compound, system, method, remark, result
α-cristobalite SiO2(101) surface with 4.9 single silanols/nm², "etch step (*O)3GeF + HF(g) → (*O)2GeF2 + *OH (HF breaking the Ge-O back bond; Ge in place of the reacting Si atom), lateral cell size: 1.63 nm²", transition-state theory on HSE06-D3(BJ)//r2SCAN+rVV10 with a CCSD(T) cluster correction, r2SCAN+rVV10 missed its lab check on barriers; a lower path may exist, decadic logarithm of the barrier-crossing frequency per vacant site in s⁻¹ from the gas at 1 Torr and 25 °C -14.6; decadic logarithm of the barrier-crossing frequency per vacant site in s⁻¹ from the gas at 1 Torr and 250 °C -7.3; decadic logarithm of the barrier-crossing frequency per vacant site in s⁻¹ from the gas at 1 Torr and 600 °C -3.4; log₁₀[k(25 °C)/s⁻¹] for reaction from the adsorbed complex -14.2; log₁₀[k(250 °C)/s⁻¹] for reaction from the adsorbed complex -2.9; log₁₀[k(600 °C)/s⁻¹] for reaction from the adsorbed complex 3.1
clean germanium (100) surface with buckled Ge-Ge dimers and p(2×2) periodicity, "etch step CH3F(g) → CH3 (on 1 Ge) + F (on 1 Ge) (CH3F breaking its C-F bond), in-plane supercell area: 1.28 nm2", transition-state theory on r2SCAN+rVV10, not checked against measurements, "common logarithm of the reaction frequency per free site in s⁻¹ at 25 °C, gas supplied at 1 Torr 0.6; common logarithm of the reaction frequency per free site in s⁻¹ at 250 °C, gas supplied at 1 Torr 1.2; common logarithm of the reaction frequency per free site in s⁻¹ at 600 °C, gas supplied at 1 Torr 1.7; log10 of the rate coefficient in s⁻¹ for crossing the activation barrier from the adsorbed state, 25 °C 4.5; log10 of the rate coefficient in s⁻¹ for crossing the activation barrier from the adsorbed state, 250 °C 7.7; log10 of the rate coefficient in s⁻¹ for crossing the activation barrier from the adsorbed state, 600 °C 9.5"
"Si0.5Ge0.5(100)-(2×1), with one H on each dimer atom", "etch step (*Ge)GeF3 + HF(g) → *GeH + GeF4(g) (HF breaking the last Ge-Ge back bond; once the site has reacted with 2 HF), in-plane supercell area: 1.22 nm2", transition-state theory on rev-vdW-DF2//r2SCAN+rVV10, r2SCAN+rVV10 missed its lab check on barriers; a lower path may exist; one random arrangement of the alloy, "common logarithm of the reaction frequency per free site in s⁻¹ at 25 °C, gas supplied at 1 Torr -24.4; common logarithm of the reaction frequency per free site in s⁻¹ at 250 °C, gas supplied at 1 Torr -12.8; common logarithm of the reaction frequency per free site in s⁻¹ at 600 °C, gas supplied at 1 Torr -6.6; log10 of the rate coefficient in s⁻¹ for crossing the activation barrier from the adsorbed state, 25 °C -20.7; log10 of the rate coefficient in s⁻¹ for crossing the activation barrier from the adsorbed state, 250 °C -6.7; log10 of the rate coefficient in s⁻¹ for crossing the activation barrier from the adsorbed state, 600 °C 0.8"
chlorine-covered silicon (001)-2×1 surface containing rebonded SB steps, "reaction GeH2(g) + Cl* → GeH2Cl* (insertion in a surface bond) at a surface Si atom that is rebonded to a step, 4.73 nm² simulation cell", transition-state theory on RPBE//r2SCAN+rVV10, not checked against measurements, "log10 of the number of barrier crossings per second per free site from the gas at 1 Torr, 400 °C -3.3; log10 of the number of barrier crossings per second per free site from the gas at 1 Torr, 600 °C -2.0; log10 of the number of barrier crossings per second per free site from the gas at 1 Torr, 800 °C -1.2; log10 of the number of barrier crossings per second per free site from the gas at 1 Torr, 1000 °C -0.6; lg(k/s⁻¹), adsorbed state → TS, at 400 °C 5.4; lg(k/s⁻¹), adsorbed state → TS, at 600 °C 7.2"
"(0001) surface of GaN, hydrogen-terminated away from the reaction site", "reaction Ga(CH3)3(g) + NH2* → NH(Ga(CH3)2)* + CH4(g) (exchange with a surface group; the two bonds swap partners) at a surface Ga atom, θ_H = 0.75 ML, neighbouring Ga site occupied by H, cell area 1.05 nm²", transition-state theory on ωB97M-V//r2SCAN+rVV10, not checked against measurements; other bonds change too; the surface rearranged as it relaxed, "log10 of the number of barrier crossings per second per free site from the gas at 1 Torr, 700 °C -2.0; log10 of the number of barrier crossings per second per free site from the gas at 1 Torr, 900 °C -1.5; log10 of the number of barrier crossings per second per free site from the gas at 1 Torr, 1100 °C -1.2"
β-Si3N4(0001) with surface group densities of 6.0 nm⁻² for NH2 and 6.0 nm⁻² for NH, "etch step (*N)2(*NH)HfF + H2O(g) → (*N)2HfF(OH)···*NH2 (H2O adding across the Hf-N back bond (to *NH); Hf in place of the reacting Si atom; the site also has a dative bond to *NH), lateral cell size: 1.50 nm²", transition-state theory on RPBE//r2SCAN+rVV10, r2SCAN+rVV10 missed its lab check on barriers, decadic logarithm of the barrier-crossing frequency per vacant site in s⁻¹ from the gas at 1 Torr and 25 °C -6.9; decadic logarithm of the barrier-crossing frequency per vacant site in s⁻¹ from the gas at 1 Torr and 250 °C -3.4; decadic logarithm of the barrier-crossing frequency per vacant site in s⁻¹ from the gas at 1 Torr and 600 °C -1.3
Cl-covered Si(001)-(2×1) whose reaction site has one C atom directly underneath, "reaction SiH4(g) + Cl* → H* + SiH3Cl(g) (exchange with a surface group; the two bonds swap partners) at a surface Si atom, 2.36 nm² simulation cell", transition-state theory on ωB97M-V//r2SCAN+rVV10 with a CCSD(T) cluster correction, not checked against measurements, "log10 of the number of barrier crossings per second per free site from the gas at 1 Torr, 400 °C -9.1; log10 of the number of barrier crossings per second per free site from the gas at 1 Torr, 600 °C -6.4; log10 of the number of barrier crossings per second per free site from the gas at 1 Torr, 800 °C -4.6; log10 of the number of barrier crossings per second per free site from the gas at 1 Torr, 1000 °C -3.4"
clean 2×1 surface of pseudomorphic Ge0.875Sn0.125(001) with the Ge in-plane lattice parameter (in-plane strain −1.9%), "reaction SiH2Cl2(g) → SiHCl2* + H* (dissociative adsorption) at the two atoms of one dimer (bare Ge and bare Ge), 2.56 nm² simulation cell", transition-state theory on HSE06-D3(BJ)//r2SCAN+rVV10, r2SCAN+rVV10 missed its lab check on barriers; one random arrangement of the alloy, "log10 of the number of barrier crossings per second per free site from the gas at 1 Torr, 300 °C 0.6; log10 of the number of barrier crossings per second per free site from the gas at 1 Torr, 400 °C 0.7; log10 of the number of barrier crossings per second per free site from the gas at 1 Torr, 500 °C 0.8; lg(k/s⁻¹), adsorbed state → TS, at 300 °C 6.8; lg(k/s⁻¹), adsorbed state → TS, at 400 °C 7.5; lg(k/s⁻¹), adsorbed state → TS, at 500 °C 8.1"